r2SCAN meta-GGA gives ZnGa2Se2S2 (space group P1) (remark: signs depend on the cell's orientation) a piezoelectric strain tensor component d11 of 0.7 pC/N, a piezoelectric strain tensor component d12 of -0.2 pC/N, a piezoelectric strain tensor component d13 of -0.1 pC/N, a piezoelectric strain tensor component d14 of -1.7 pC/N, a piezoelectric strain tensor component d15 of 0.5 pC/N and a piezoelectric strain tensor component d16 of -0.2 pC/N.
r2SCAN and PBEsol+U predicts that Cu2FeSiSe4 (space group I-42m) (remark: signs depend on the cell's orientation) has a piezoelectric strain tensor component d14 of 2.5 pC/N and a piezoelectric strain tensor component d36 of -1.9 pC/N.
r2SCAN meta-GGA predicts that Pr4NS3Cl3 (space group P63mc) (remark: signs depend on the cell's orientation) has a piezoelectric strain tensor component d15 of 5.6 pC/N, a piezoelectric strain tensor component d31 of 0.9 pC/N and a piezoelectric strain tensor component d33 of -1.4 pC/N.
r2SCAN meta-GGA gives La2Ag2O2TeS (space group P4mm) (remark: signs depend on the cell's orientation) a piezoelectric strain tensor component d15 of 8.9 pC/N, a piezoelectric strain tensor component d31 of -0.2 pC/N and a piezoelectric strain tensor component d33 of 1.9 pC/N.
r2SCAN+rVV10 and r2SCAN gives Cu2MgGeTe4 (space group I-42m) (remark: signs depend on the cell's orientation) a piezoelectric strain tensor component d14 of 0.4 pC/N and a piezoelectric strain tensor component d36 of 1.6 pC/N.
r2SCAN and PBEsol+U predicts that La6MnSn2S14 (space group P3) (remark: signs depend on the cell's orientation) has a piezoelectric strain tensor component d11 of -0.3 pC/N, a piezoelectric strain tensor component d14 of 0.0 pC/N, a piezoelectric strain tensor component d15 of -2.7 pC/N, a piezoelectric strain tensor component d22 of 0.4 pC/N, a piezoelectric strain tensor component d31 of -19.9 pC/N and a piezoelectric strain tensor component d33 of 46.9 pC/N.
r2SCAN meta-GGA gives ZnCr2O7 (space group P21) (remark: signs depend on the cell's orientation) a piezoelectric strain tensor component d34 of -7.3 pC/N and a piezoelectric strain tensor component d36 of 6.7 pC/N.
r2SCAN meta-GGA predicts that Na4SnS4 (sodium tetrathiostannate) (space group P-42_1c) (remark: signs depend on the cell's orientation) has a piezoelectric strain tensor component d14 of 22.9 pC/N and a piezoelectric strain tensor component d36 of 6.3 pC/N.
r2SCAN meta-GGA predicts that Ru2AsP3 (space group Pm) (remark: signs depend on the cell's orientation) has a piezoelectric strain tensor component d31 of -0.1 pC/N, a piezoelectric strain tensor component d32 of -0.2 pC/N, a piezoelectric strain tensor component d33 of -0.1 pC/N and a piezoelectric strain tensor component d35 of 0.0 pC/N.
r2SCAN+U and HSE06 gives FeV3O8 (space group Cm) (remark: signs depend on the cell's orientation) a piezoelectric strain tensor component d11 of -2.2 pC/N, a piezoelectric strain tensor component d12 of 0.7 pC/N, a piezoelectric strain tensor component d13 of -1.0 pC/N, a piezoelectric strain tensor component d15 of -3.1 pC/N, a piezoelectric strain tensor component d24 of 2.9 pC/N and a piezoelectric strain tensor component d26 of 3.9 pC/N.
r2SCAN meta-GGA predicts that Al2GeS (space group I-42d) (remark: signs depend on the cell's orientation) has a piezoelectric strain tensor component d14 of 4.4 pC/N and a piezoelectric strain tensor component d36 of 2.5 pC/N.
r2SCAN+rVV10 and r2SCAN gives SbBO3 (space group Cc) (remark: signs depend on the cell's orientation) a piezoelectric strain tensor component d11 of 3.3 pC/N, a piezoelectric strain tensor component d12 of 1.5 pC/N, a piezoelectric strain tensor component d13 of 0.3 pC/N, a piezoelectric strain tensor component d15 of -13.5 pC/N, a piezoelectric strain tensor component d24 of -24.6 pC/N and a piezoelectric strain tensor component d26 of 14.6 pC/N.
r2SCAN meta-GGA gives Be2Si2AsP3 (space group C2) (remark: signs depend on the cell's orientation) a piezoelectric strain tensor component d34 of -1.4 pC/N and a piezoelectric strain tensor component d36 of -1.3 pC/N.
r2SCAN+rVV10 and r2SCAN predicts that ordered Hg0.25Zn0.75Se (space group Pmn2_1) (remark: signs depend on the cell's orientation) has a piezoelectric strain tensor component d15 of -5.8 pC/N, a piezoelectric strain tensor component d24 of -5.8 pC/N, a piezoelectric strain tensor component d31 of -1.8 pC/N, a piezoelectric strain tensor component d32 of -1.8 pC/N and a piezoelectric strain tensor component d33 of 2.6 pC/N.
r2SCAN meta-GGA gives BaSrW2O8 (space group I-4m2) (remark: signs depend on the cell's orientation) a piezoelectric strain tensor component d15 of 3.6 pC/N and a piezoelectric strain tensor component d31 of 0.1 pC/N.
r2SCAN meta-GGA gives Aurivillius-phase Bi2NbO5F (space group Pca2_1) (remark: signs depend on the cell's orientation) a piezoelectric strain tensor component d15 of -147 pC/N, a piezoelectric strain tensor component d24 of 12.2 pC/N, a piezoelectric strain tensor component d31 of -27.1 pC/N, a piezoelectric strain tensor component d32 of -2.8 pC/N and a piezoelectric strain tensor component d33 of -35.9 pC/N.